First-principles data

Q: What does PET-OMat-S (machine-learned potential) give for Al3Ga5P4As4 (P-1, #2)?
A: The volume per atom is 18 A^3/atom.

Task: estimate the MACE-MPA-0 (machine-learned potential) result for Ca2Ti2S3O3 (Fmm2, #42).
Answer: volume per atom 16 A^3/atom

Task: estimate the HSE06 result for ZrTi2Co2Si3 (Cmcm, #63).
Answer: volume per atom 14 A^3/atom

Q: What does PBEsol give for Sc2AsS (R-3m, #166)?
A: The volume per atom is 18 A^3/atom.